{"compound": "RuRhAl2", "space_group": "P4/mmm, #123", "system": "(110)-oriented surface, 8.4 Å thick", "method": "PW91", "electron work function [eV]": 4.75}
{"compound": "AgCuSn", "system": "slab cut parallel to the (001) plane, ca. 13 Å thick, outermost tin exchanged for palladium", "method": "r2SCAN meta-GGA", "electron work function [eV]": 4.77}
{"compound": "Sn3H", "system": "2D form, outermost H replaced by Br", "method": "MS2", "electron work function [eV]": 5.81}
{"compound": "epsilon-tantalum nitride", "space_group": "P-62m, #189", "system": "(10-10)-oriented surface, 6.0 Å thick", "expt.": "TaN (phase not stated): work function = 4.3 eV (film, approximate, gate metal)", "method": "PW91", "electron work function [eV]": 3.79}
{"compound": "TeS3", "space_group": "Im-3m, #229", "system": "(111)-oriented surface, 6.4 Å thick", "method": "DFT (PBE)", "electron work function [eV]": 5.46}
{"compound": "TiNbO4", "space_group": "P2_1/c, #14", "system": "(001)-oriented surface, 10.2 Å thick", "method": "DFT (PBE)", "electron work function [eV]": 3.99}
{"compound": "orthorhombic NiGe", "space_group": "Pnma", "system": "(001) surface, 11.5 Å film", "method": "DFT (PBE)", "electron work function [eV]": 4.08}
{"compound": "rhodium silicide (RhSi)", "space_group": "P2_1/c, #14", "system": "(010)-oriented surface, 9.2 Å thick", "method": "DFT (PBE)", "electron work function [eV]": 4.55}